DFT results

Calculations on the (0001) surface of MgPd4Sn2 (R-3m) (21.7 Å film) with PBEsol yield a surface energy of 0.8 J/m^2.

Calculations on the (10-10) surface of Al1 Ga2 Zr6 (#189) (6.5 Å thin film) with r²SCAN yield a surface energy of 2.0 J/m^2.

Calculations on the (001) surface of SnO2 (Pnma) (11.3 Å film) with r²SCAN+D3(BJ) (remark: doubtful: it includes the strain energy of another functional's geometry) yield a surface energy of 1.0 J/m^2.

Calculations on the (11-20) surface of Na1 S2 Zr1 (#166) (9.1 Å thin film) with PBEsol yield a surface energy of 0.8 J/m^2.

With r²SCAN, we obtain for the (100) surface of Ga1 La1 O4 Sr1 (#107) (3.8 Å thin film) a surface energy of 1.0 J/m^2.

Calculations on the (110) surface of Al1 Co2 Mo1 (#225) (6.2 Å thin film) with r²SCAN yield a surface energy of 2.7 J/m^2.

With vdW-DF2, we obtain for the (101) surface of Ge2 Ti2 V1 (#127) (10.8 Å thin film) (remark: doubtful: it includes the strain energy of another functional's geometry) a surface energy of 1.5 J/m^2.

Calculations on the (11-20) surface of Ag2 Cu5 (#166) (5.3 Å thin film) with PBEsol yield a surface energy of 1.5 J/m^2.

Calculations on the (010) surface of C2 O1 Zr6 (#58) (5.6 Å thin film) with HSE06 (remark: doubtful: it includes the strain energy of another functional's geometry) yield a surface energy of 2.3 J/m^2.

With PBEsol, we obtain for the (110) surface of Ru1 Ta3 (#225) (9.0 Å thin film) a surface energy of 2.9 J/m^2.

With EAM (force field), we obtain for the (11-20) surface of Ag1 Co3 Ni2 (#187) (3.8 Å thin film) a surface energy of 1.8 J/m^2.

Calculations on the (001) surface of Fe1 Pt2 (#141) (17.2 Å thin film) with r²SCAN yield a surface energy of 2.4 J/m^2.